{"compound": "tetragonal ordered Ta₃W₀.₅Mo₀.₅", "space_group": "I4/mmm", "system": "(100)-oriented surface, film thickness 6.9 Å", "method": "HSE06", "work function [eV]": 4.89}